1. O vacancy with 2 Al in place of Hf and Zr beside it near the interface of orthorhombic Hf0.5Zr0.5O2(100) on amorphous SiO2, 0.3 Å into the orthorhombic Hf0.5Zr0.5O2 from interface 1: HSE06 (remark: one site in one model; shallow levels aren't counted) preferred charge state with EF at the top of the valence band of orthorhombic Hf0.5Zr0.5O2 2 e, stable charge q for EF at the CBM of orthorhombic Hf0.5Zr0.5O2 -2 e